With revPBE+D3(BJ), we obtain for ordered CdSe0.5Te0.5 [R-3m, rhombohedral] (+2.4% strain along the [0001] axis, no transverse cell relaxation) a DOS within ~0.2 eV of E_F of 0.286 states/eV per atom, a mean Fermi velocity ⟨v_F⟩ of 4.778 10⁵ m/s, an elastic strain energy of 4.032 meV/atom and a uniaxial stress (tension positive) of 2.171 GPa. Calculations on ordered Rb0.5K0.5LaTe2 [C2/m, monoclinic] (+1% strain applied along the [001] axis) with DFT-PBE yield a V/N of 41 Å3/atom.